{"formula": "native cobalt oxide, modelled as wurtzite CoO(0001) with 5.7 bridging OH/nm²", "case": "reaction C4H9S* + H2O → BuSH + OH* at a full inhibitor layer of butanethiol (bound by BuSH + OH* → C4H9S* + H2O; 5.7 per nm²), 1.40 nm² cell", "xc": "r²SCAN+rVV10", "H-S distance at the transition state (a bond that the reaction forms) [Å]": 1.48, "O-Co distance at the transition state (a bond that the reaction forms) [Å]": 1.97, "O-H distance at the transition state (a bond that the reaction breaks) [Å]": 1.40, "S-Co distance at the transition state (a bond that the reaction breaks, shorter of two) [Å]": 2.36, "S-Co distance at the transition state (a bond that the reaction breaks, longer of two) [Å]": 3.55, "lower bound on the transition state's imaginary frequency [cm-1]": 383}
{"formula": "bare Ru(0001)", "case": "reaction C8H17S* → C8H16 + SH* at a full inhibitor layer of 1-octanethiol (bound by OctSH → C8H17S* + ½ H2; 5.7 per nm²), 1.57 nm² cell", "xc": "r²SCAN+rVV10", "H-S distance at the transition state (a bond that the reaction forms) [Å]": 1.59, "S-C distance at the transition state (a bond that the reaction breaks) [Å]": 3.37, "C-H distance at the transition state (a bond that the reaction breaks) [Å]": 1.43, "lower bound on the transition state's imaginary frequency [cm-1]": 910}
{"formula": "clean (111) facet of Cu", "case": "reaction C6H5S* + H2 → PhSH + H* at a full inhibitor layer of benzenethiol (bound by PhSH → C6H5S* + ½ H2; 5.4 per nm²), 1.48 nm² cell", "xc": "r²SCAN+rVV10", "H-S distance at the transition state (a bond that the reaction forms) [Å]": 1.68, "H-H distance at the transition state (a bond that the reaction breaks) [Å]": 1.07, "S-Cu distance at the transition state (a bond that the reaction breaks, shortest of 3) [Å]": 2.34, "S-Cu distance at the transition state (a bond that the reaction breaks, longest of 3) [Å]": 2.69, "lower bound on the transition state's imaginary frequency [cm-1]": 1010, "zero-point correction to the transition-state energy (relative to the separated reactants) [eV]": 0.00}
{"formula": "amorphous HfO₂ surface bearing 6.7 OH groups per nm²", "case": "reaction C2H5S2* + H* → ethanedithiol at a full inhibitor layer of 1,2-ethanedithiol (bound by ethanedithiol + OH* → C2H5S2* + H2O; 3.3 per nm²), 1.19 nm² cell", "xc": "r²SCAN+rVV10", "remark": "one patch of a glass that a learned potential made", "H-S distance at the transition state (a bond that the reaction forms) [Å]": 1.56, "O-H distance at the transition state (a bond that the reaction breaks) [Å]": 1.38, "S-Hf distance at the transition state (a bond that the reaction breaks, shorter of two) [Å]": 2.99, "S-Hf distance at the transition state (a bond that the reaction breaks, longer of two) [Å]": 3.02, "lower bound on the transition state's imaginary frequency [cm-1]": 798, "zero-point correction to the activation barrier [eV]": -0.16}
{"formula": "pristine C54-TiSi₂(001)", "case": "reaction C4H9S* + H2 → BuSH + H* at a full inhibitor layer of butanethiol (bound by BuSH → C4H9S* + H*; 5.1 per nm²), 1.57 nm² cell", "xc": "r²SCAN+rVV10", "remark": "the slab has a lower form", "H-S distance at the transition state (a bond that the reaction forms) [Å]": 1.70, "H-H distance at the transition state (a bond that the reaction breaks) [Å]": 0.92, "S-Si distance at the transition state (a bond that the reaction breaks) [Å]": 3.23, "S-Ti distance at the transition state (a bond that the reaction breaks) [Å]": 2.47, "lower bound on the transition state's imaginary frequency [cm-1]": 266, "zero-point correction to the transition-state energy (relative to the separated reactants) [eV]": 0.05}
{"formula": "amorphous MoO₃, OH coverage 4.1 nm⁻² (native MoOx model)", "case": "reaction C4H9S* + H2 → BuSH + H* at a full inhibitor layer of butanethiol (bound by BuSH + OH* → C4H9S* + H2O; 4.1 per nm²), 1.46 nm² cell", "xc": "r²SCAN+rVV10", "remark": "one patch of a glass that a learned potential made", "H-S distance at the transition state (a bond that the reaction forms) [Å]": 1.89, "H-Mo distance at the transition state (a bond that the reaction forms) [Å]": 2.06, "H-H distance at the transition state (a bond that the reaction breaks) [Å]": 0.83, "S-Mo distance at the transition state (a bond that the reaction breaks, shorter of two) [Å]": 2.60, "S-Mo distance at the transition state (a bond that the reaction breaks, longer of two) [Å]": 3.82, "lower bound on the transition state's imaginary frequency [cm-1]": 205}